Calculated properties

crystal	symmetry	method	remark	formation energy per atom [eV/atom]	measured
tetragonal YTi₂Ge₂	I4/mmm	DFT (LDA)	-	-0.75	-
tetragonal SrAl₄	I4/mmm	TPSS	doubtful: it includes the strain energy of another functional's geometry	-0.19	-
InGa4Al2Sb7	R3m	PET-OMat-S (machine-learned potential)	-	-0.13	-
cubic IrSn₂	Fm-3m	PET-OMat-S (machine-learned potential)	-	-0.29	-
hexagonal Y₃NiLi₂Al₃	P-62m	optB86b-vdW	doubtful: it includes the strain energy of another functional's geometry	-0.33	-
La2Ag3In	Cm	BLYP	doubtful: it includes the strain energy of another functional's geometry	-0.39	-
monoclinic Ti₂TaVC₂	Cm	DFT-PBEsol	-	-0.60	-
AgTlTe	Pnma	PET-OMat-S (machine-learned potential)	-	-0.23	formation enthalpy -63.6 kJ/mol (298 K, EMF)